Simulation summary

Formula	Case	Theory	Remark	Quadrupole coupling C_Q of ¹⁷O [MHz]
amorphous InGaZnO4 (cooled at 270 K/ps)	O atom (bonded to 3 In and 1 Zn; 3.87 Å from the defect) at interstitial H (charge -1; as a hydroxyl; nearest metals Zn at 2.2 Å, Zn at 2.3 Å, In at 2.5 Å, In at 2.6 Å and In at 2.7 Å)	LAK on r2SCAN geometries	such values missed their lab check; a learned potential made the glass; metals trap two of the electrons, and in HSE06 such forms are almost never as stable as charge +1; includes a lasting rearrangement of the glass	1.78
amorphous 5:1:6 indium-gallium-zinc oxide	O atom (bonded to 3 In and 1 Zn; 3.70 Å from the defect) at interstitial H (charge -1; as a hydroxyl; nearest metals In at 2.5 Å, In at 2.6 Å, Zn at 2.6 Å, Zn at 2.7 Å and In at 2.9 Å)	HSE06 on r2SCAN geometries	such values missed their lab check; a learned potential made the glass; it may ionize in a larger cell; metals trap two of the electrons, and in HSE06 such forms are almost never as stable as charge +1; includes a lasting rearrangement of the glass	2.52